DFT results

r2SCAN+D3(BJ) run on trigonal ordered SnSe1.5Te0.5 (P3m1, #156) (remark: without LO-TO splitting) finished: highest zone-center phonon = 246 cm⁻¹
rVV10 run on HfSnS4 (P3m1), +1.5% uniaxial strain along [1-100] (remark: without LO-TO splitting) finished: highest zone-center phonon = 331 cm⁻¹
EAM (force field) run on MoTa2W3 (P4/mmm) (remark: without LO-TO splitting) finished: highest zone-center phonon = 202 cm⁻¹
PET-MAD-S 1.6 (machine-learned potential) run on orthorhombic AgAuIn3Sn (Pmm2, #25), at 3 GPa (remark: without LO-TO splitting) finished: highest zone-center phonon = 158 cm⁻¹
rVV10 run on tetragonal CrCu2S4 (P-42m, #111) (remark: without LO-TO splitting) finished: highest zone-center phonon = 452 cm⁻¹
GGA-PBEsol run on monoclinic O8Pb2Ti3 (C2/m, #12), +1% biaxial strain in the (010) plane (remark: without LO-TO splitting) finished: highest zone-center phonon = 658 cm⁻¹
PET-MAD-S 1.6 (machine-learned potential) run on Be2Cd2STe3 (Pmm2), on the lattice of Be2Hg2STe3 (remark: without LO-TO splitting) finished: highest zone-center phonon = 480 cm⁻¹
SevenNet-l3i5 (machine-learned potential) run on tetragonal PdRu5Si4 (P4/mmm, #123) (remark: without LO-TO splitting) finished: highest zone-center phonon = 369 cm⁻¹
HSE run on tetragonal F5GaK2 (P4/mmm, #123) (remark: without LO-TO splitting) finished: highest zone-center phonon = 522 cm⁻¹
r²SCAN run on rhombohedral GaIn3N7Sc3 (R3m, #160) (remark: without LO-TO splitting) finished: highest zone-center phonon = 657 cm⁻¹
GGA-PBEsol run on RbIn2BiI6 (R3) (remark: without LO-TO splitting) finished: highest zone-center phonon = 105 cm⁻¹
vdW-DF-cx run on trigonal H2Mg2O3 (P-3m1, #164) (remark: without LO-TO splitting) finished: highest zone-center phonon = 3655 cm⁻¹
SevenNet-0 (machine-learned potential) run on Cd4Hg2S3TeSe2 (Cm) (remark: without LO-TO splitting) finished: highest zone-center phonon = 257 cm⁻¹
LDA run on hexagonal SZr2 (P63/mmc, #194) (remark: without LO-TO splitting) finished: highest zone-center phonon = 335 cm⁻¹
r²SCAN run on MgHg4Se4Te (I-4m2), +2.4% biaxial strain in the (001) plane (remark: without LO-TO splitting) finished: highest zone-center phonon = 269 cm⁻¹
r2SCAN+D3(BJ) run on monoclinic HfS4V (P2/m, #10) (remark: without LO-TO splitting) finished: highest zone-center phonon = 358 cm⁻¹